Calculated properties

Formula & Symmetry & System & Theory & Remark & Result \\
\hline
zinc-blende indium monophosphide & F$\bar{4}$3m & In-on-P antisite (In$_{P}$), charge 0, spin 1, about C3v symmetry, nucleus: P with 4 In at 2.55 to 2.56 Å, 8.37 Å from the atom with the most spin, mean of 6 alike & HSE06 & - & ∫(ρ↑ − ρ↓) dV over the atom's Voronoi cell 0.017 electrons; atomic s spin population ρ$_s$ (PAW sphere) 0.001 electrons; net p-electron spin within the atom's projector augmented-wave sphere 0.010 electrons \\
In$_2$O$_3$ with an amorphous structure & - & In atom (bonded to 4 O; to 5 O without the defect; 3.16 Å from the defect) at interstitial H (charge -1; as H on metal; nearest metals In at 1.9 Å, In at 2.7 Å, In at 2.9 Å, In at 3.1 Å and In at 3.2 Å) & HSE06 on r²SCAN geometries & such values missed their lab check, which had only other elements; a learned potential made the glass; usually not the lowest form at this charge & ¹¹⁵In NQCC (C_Q) -348 MHz \\
α-cristobalite SiO2(101) with 4.9 single silanols per nm² & - & band of the bend of CH bonded to two C and Hf (mixed with the C-C stretch of CH bonded to two C and Hf; the 3rd highest in wavenumber of 5 such; 8 modes per cell) at the reacting site after the step O-Hf(C5H5)2Cl* + H2O → O-Hf(C5H5)2(OH)* + HCl (earlier: HfCp2Cl2 binds at O-H and loses Cl as HCl), 1.6 nm² cell & r²SCAN+rVV10 & the product may have lower forms & weight of the assigned motion in the band 64 % \\
Ge(111) with each top-layer Ge atom bearing one H & - & reaction Ge-H* + AlMe3 → Ge-AlMe2* + CH4 (ligand exchange on a hydrogen-ended surface), 1.25 nm² cell & r²SCAN+rVV10 & - & change in activation energy on including ZPE, with the adsorbed state as the initial state 0.01 eV; ZPE correction to the apparent activation barrier, measured from the separated reactants 0.04 eV; change in the pre-reaction adsorption energy on including ZPE 0.03 eV; zero-point energy correction to the reaction energy from the separated reactants to the separated products 0.10 eV \\